| compound | case | method | net Bader charge of the adsorbate [e] | work function shift upon adsorption [eV] | wavenumber of the stiffest harmonic adsorbate mode [cm-1] |
|---|---|---|---|---|---|
| HCO(ads) on N(CH3)2-precovered Mo(110) with a N(CH3)2 areal density of 2.7 × 10^14 cm⁻² | 1.12 nm² of surface per periodic cell | rev-vdW-DF2 | -1.22 | -0.02 | 2897 |
| SiHI2 adsorbed on Si-terminated Mo3Si(110) precovered with 11.8 Si per nm² | 1.35 nm² cell | rev-vdW-DF2 | -0.08 | 0.02 | 2106 |